Simulation summary

Within optB88-vdW//rev-vdW-DF2, the reaction MoO₂Br₂* + SiI₃* → MoO₂Br* + SiBrI₃* on the Si-terminated Mo₃Si(110) surface (remark: the same calculation in rev-vdW-DF2 missed its lab check; a much lower path may exist; only an estimate, as no saddle converged) is found to have an E_a relative to separately adsorbed reactants of 1.16 eV.
an isolated pair of neutral As and Rh atoms (lowest electronic state found, head-on collision, by centre-of-mass energy) was studied in scalar-relativistic LDA (remark: not checked against measurements), where its classical turning point at 1000 eV equals 0.628 Å and its classical turning point at 3000 eV equals 0.4549 Å.
the Σ19 (532)[-111] symmetric tilt grain boundary in diamond-cubic Ge was studied in r²SCAN (remark: not checked against measurements), where its energy per unit area to cleave the defect-free crystal along the boundary planes equals 2.38 J/m².
Within PBEsol ΔSCF on r2SCAN+rVV10 geometries, an N atom (in C6H16NSi; bonded to 2 C and Si; accepting an H bond from O) of the adsorbed product of the step O-H* + SiMe3(NEt2) → O-SiMe2(NEt2)* + CH4 on amorphous SiO₂ surface at a coverage of 4.1 OH per nm² (adsorbate coverage of 0.69 per nm²) (remark: its lab check passed, but had no case like this; one small patch, and a learned potential made the glass; the surface is metastable, as it has a lower form; the product may have lower forms) is found to have a N 1s core-electron binding energy (CEBE) from the adsorbate-free substrate's vacuum level on a scale anchored to one measured line of 404.22 eV.
The reaction MoCp2H2 → MoH(C5H5)2* + H* (MoCp2H2 = bis(cyclopentadienyl)dihydridomolybdenum) at a full inhibitor layer of butanethiol (bound by BuSH → C4H9* + S* + ½ H2; 2.7 per nm²) on bare W(110) (1.48 nm² cell, gas at 10 Pa) was studied in transition-state theory on r2SCAN+rVV10 (remark: not checked against measurements; a spectator ligand has slipped on or left its metal; an unconfirmed saddle; the inhibitors move aside, over an unknown barrier; the top may be a constrained point on the way into the layer; with estimated vibrations), where its Arrhenius activation energy for reaction from the adsorbed state (250 °C) equals 0.70 eV, its log10 A (s⁻¹), reaction from the adsorbed state, 250 °C equals 12.2, its log10 of the forward rate constant from the adsorbed state (s⁻¹) at 250 °C equals 5.5, its common logarithm of the rate coefficient for the reverse process (per second) at 250 °C equals 6.1 and its decadic logarithm of the reaction probability per incident molecule at 250 °C equals -5.6.
Within PBE0-D3(BJ)//ωB97X-D3(BJ), the unimolecular gas-phase decomposition of InCl(OH)₂ to InCl(OH) + OH (remark: not checked against measurements) is found to have a 0 K bond dissociation energy of 3.34 eV.
Within CCSD(T)//ωB97X-D3(BJ), gaseous SiMe2(NH2)2 (name: diaminodimethylsilane) (remark: not checked against measurements) is found to have a first vertical ionization energy of 9.35 eV and an ionization energy (adiabatic) of 8.60 eV.
Within HSE06 on r2SCAN+rVV10 geometries, an (010)-oriented 180° domain boundary in polar orthorhombic HfO₂, space group Pca2_1 (Pbca-type wall configuration (polar layers in register, tetragonal pattern reversed) at a biaxial strain of +1% across the polar axis) (remark: not checked against measurements) is found to have a computed VBM–CBM gap (of a single domain, on the supercell's k-mesh) of 6.10 eV, a computed VBM–CBM gap (with the walls, on the supercell's k-mesh) of 5.99 eV, a valence-band offset relative to a single domain of -0.01 eV and a CBM relative to the single-domain CBM of -0.12 eV.
an α-In₂Se₃/α-In₂Se₃ bilayer (top layer fourfold side down, bottom layer fourfold side up, stacking AcBbA BcCaB) (P_⊥ = 4 GPa, sites bottom → top, anions uppercase) was studied in DFT-LDA (remark: not checked against measurements; a layer's own planes slip at some shifts, so it may keep its form only by symmetry), where its vacuum-aligned VBM (upper-side vacuum) equals -6.555 eV and its conduction band minimum relative to the top vacuum level equals -6.035 eV.
Hf-alloyed RP Sr₃Ti₂O₇ (2 Ti → Hf per 2 f.u.) (lowest arrangement found, stress-free, space group Cc, the ideal Ruddlesden-Popper cell's axes a ≤ b) was studied in DFT-LDA (remark: the same calculation in PBEsol on the r2SCAN+rVV10 structure missed its lab check), where its optical relative permittivity parallel to a equals 4.79, its high-frequency dielectric constant along b equals 4.79 and its ε^∞_cc equals 4.73.
Within HSE, nitrogen replacing oxygen in HfSiO₄ in #141 (spin-1/2 center with charge +2 and roughly C1 symmetry) (remark: a lower, rearranged state exists) is found to have a N↑ − N↓ summed over all Hf atoms of 0.00 electrons, a N↑ − N↓ summed over all N atoms of 0.80 electrons, a N↑ − N↓ summed over all O atoms of 0.19 electrons and a N↑ − N↓ summed over all Si atoms of 0.01 electrons.
Within r²SCAN, Cu on the Ru sublattice at the Σ7 (321)[-111] symmetric tilt GB of CsCl-ordered RuAl (1 solute atom per 1.00 nm²) (remark: not checked against measurements; the host has moments that may be an artifact) is found to have a Δ(2γ_int) per solute atom in the Rice-Wang model, solute at its most stable site on either fracture surface (negative = embrittling) of -0.23 eV, a Δ(2γ_int), solute at its most stable site on either fracture surface of -0.04 J/m² and a solute segregation energy to the free surface of RuAl, substitutional bulk reference, most favourable site on either fracture surface (negative favours segregation) of -0.80 eV.
Within r2SCAN + T-matrix and Boltzmann transport, fluorine replacing phosphorus in B3 AlP (1×10²⁰ cm⁻³ defects in the +2 charge state, F displaced from the lattice site on relaxation, without phonon–carrier scattering) (remark: this method missed its lab check on dopants that give free carriers; the defect's scattering is probably a little low) is found to have a relative decrease in lattice thermal conductivity κ_L at 300 K of 61 % and a defect contribution to the thermal resistivity at 300 K of 15 m K/kW.
Within r²SCAN, an O atom (bonded to 1 In, 1 Ga and 1 Zn; 2.46 Å from the defect) at an O vacancy holding one H (charge +1; as H on metal; the missing O was bonded to 2 Ga and 1 Zn; nearest metals Zn at 2.2 Å, Ga at 2.2 Å, Ga at 2.4 Å, Zn at 2.8 Å and Ga at 3.2 Å) in non-crystalline InGaZnO₄ (remark: not checked against measurements; a learned potential made the glass; without the cell's charged background, about 0.2 eV higher per unit of positive charge; with the core hole its sign may differ) is found to have an O 1s XPS binding energy shift (initial-state approximation) referenced to the mean of all O sites in the defect-free film of 0.28 eV and an O 1s BE shift (initial state only, same atom, defective minus pristine) of 0.41 eV.
Within r2SCAN+rVV10, a C atom (in C9H24HfN3; bonded to 3 H and N; one of 3 alike) of the adsorbed product of the step Hf(NEtMe)4 → Hf(NEtMe)3* + NEtMe* on Al₂O₃(0001) (α phase, clean surface) (adsorbate coverage of 0.73 per nm²) (remark: the product may have lower forms) is found to have a shortest C–H bond length of 1.09 Å, a length of the longest carbon–hydrogen bond of 1.10 Å, an interatomic distance between bonded C and N atoms of 1.48 Å and a height along the surface normal, measured from the adsorbate-free slab's topmost heavy atom of 2.9 Å.
Interstitial H in beta-Si3N4 in P63/m (charge 0, spin 1/2, about C3h symmetry) was studied in r2SCAN on HSE06 geometries (remark: this charge is never the stable one), where its N↑ − N↓ summed over all H atoms equals 0.79 electrons, its N↑ − N↓ summed over all N atoms equals 0.21 electrons and its N↑ − N↓ summed over all Si atoms equals 0.00 electrons.
Within r²SCAN, the P21/c monoclinic phase of HfO₂ with Ti dopants occupying 18.8% of cation sites (cell and ions relaxed to zero stress, single Hf₂₆Ti₆O₆₄ SQS cell) (remark: not checked against measurements) is found to have an energy relative to the polar orthorhombic Pca2_1 phase of -74.4 meV per formula unit.
the gas-phase dissociative electron attachment e⁻ + Mo(NMe2) → Mo⁻ + NMe2 was studied in B2GP-PLYP-D3(BJ)//ωB97X-D3(BJ) (remark: not checked against measurements), where its thermochemical threshold at 0 K equals 1.76 eV.
Within r²SCAN, indium replacing beryllium in wurtzite BeO (defect charge of +1) is found to have an In off-centering distance d_off of 0.03 Å.
wurtzite Al₀.₈₃Sc₀.₁₇N alloyed with Ga at 50% of the cation sites (cell and ions relaxed to zero stress, single Ga₂₄Al₁₆Sc₈N₄₈ SQS cell) was studied in r²SCAN (remark: the same calculation in r2SCAN+rVV10 missed its lab check), where its ordinary component of the high-frequency dielectric tensor, E ⊥ c equals 5.15 and its ion-clamped dielectric constant parallel to c equals 5.31.
interstitial F in amorphous In-Zn oxide (In:Zn = 5:1) (at a site where it rests at charge -1 as a fluoride ion, with F bonded to In at 2.11 Å, In at 2.12 Å, Fermi level at the conduction band minimum, against ½F2) was studied in HSE (remark: a learned potential made the glass; not checked against measurements; one site in one model), where its defect formation energy, q = -1 equals -2.90 eV.
the gas-phase reaction BEtCl2 → BHCl2 + C2H4 was studied in ωB97M(2)//PBE0-D3(BJ) (remark: the same calculation in ωB97M-V missed its lab check), where its single-step enthalpy barrier at 298 K equals 186.1 kJ/mol.
the GeF₃ + H⁻ channel of DEA to gaseous GeHF₃ was studied in CCSD(T)//ωB97X-D3(BJ) (remark: not checked against measurements), where its thermochemical threshold at 0 K equals 3.00 eV.
Within r2SCAN+rVV10, 1,3-dimethylimidazol-2-ylidene adsorbed on Ru(0001), with a quarter layer of O in hcp hollows (2×2) (coverage 0.99 per nm², intact) (remark: a bond of the surface opens) is found to have an adsorbate net charge from Bader analysis of 0.76 e and an adsorbate-induced work function change of -1.67 eV.